{"formula": "gas-phase ion-pair formation e⁻ + MnCp(CO)2(NH3) → Mn(CO)2(NH3)⁺ + Cp⁻ + e⁻", "xc": "PBE0-D3(BJ)//ωB97X-D3(BJ)", "remark": "not checked against measurements", "reaction threshold energy from thermochemistry at 0 K [eV]": 7.46}
{"formula": "gas-phase ion-pair formation e⁻ + Pt(NH2)(acac) → Pt(NH2)⁺ + acac⁻ + e⁻", "case": "acac: acetylacetonato", "xc": "PBE0-D3(BJ)//ωB97X-D3(BJ)", "remark": "not checked against measurements", "reaction threshold energy from thermochemistry at 0 K [eV]": 9.22}
{"formula": "gas-phase dissociative electron attachment e⁻ + PdF(acac) → Pd(acac)⁻ + F", "case": "acac: acetylacetonato", "xc": "ωB97M-V//ωB97X-D3(BJ)", "remark": "not checked against measurements", "reaction threshold energy from thermochemistry at 0 K [eV]": 2.60}
{"formula": "gas-phase dissociative ionization e⁻ + SeH(OSiMe3) → Se(OSiMe3)⁺ + H + 2 e⁻", "xc": "PBE0-D3(BJ)//ωB97X-D3(BJ)", "remark": "not checked against measurements", "reaction threshold energy from thermochemistry at 0 K [eV]": 10.84}